| Compound | Case | Theory | Remark | Result |
|---|---|---|---|---|
| atomic nitrogen overlayer on the ruthenium (10-15) surface | slab area 1.35 × 10⁻¹⁴ cm² per cell | rev-vdW-DF2 | the surface itself rearranges | ΔE_f per adsorbate at 14.8 nm^-2 vs. N2(g), mean -0.14 eV; ΔE_f per adsorbate at 18.5 nm^-2 vs. N2(g), mean 0.17 eV; ΔE_f per adsorbate at 19.2 nm^-2 vs. N2(g), mean 0.25 eV |
| an adlayer of NH on Si-terminated tetragonal MoSi2(112) | 1.24 nm² cell | r²SCAN+rVV10//rev-vdW-DF2 | not checked against measurements | average formation energy per adsorbate with respect to NH3 and H2 gases, 0.8 adsorbates/nm² -0.60 eV; average formation energy per adsorbate with respect to NH3 and H2 gases, 2.4 adsorbates/nm² -0.61 eV; average formation energy per adsorbate with respect to NH3 and H2 gases, 4.8 adsorbates/nm² -0.56 eV |
| adlayer of Me-amd on Si-terminated IrSi(011) (axes b < a < c) | 1.57 nm² cell, Me-amd: N,N'-dimethylacetamidinate | RPBE//rev-vdW-DF2 | not checked against measurements; a forced packing, past saturation | integral formation energy per adsorbate at 4.4 nm⁻² coverage, vs. CH4(g), NH3(g) and H2(g) 6.19 eV; integral formation energy per adsorbate at 5.1 nm⁻² coverage, vs. CH4(g), NH3(g) and H2(g) 6.65 eV |
| SiH3-covered Si-terminated Mo3Si(110) | slab area 1.35 × 10⁻¹⁴ cm² per cell | r²SCAN+rVV10//rev-vdW-DF2 | not checked against measurements; lies above a mixture of thinner and denser layers in rev-vdW-DF2 | average formation energy per adsorbate with respect to SiH4 and H2 gases, 7.4 adsorbates/nm² -0.48 eV |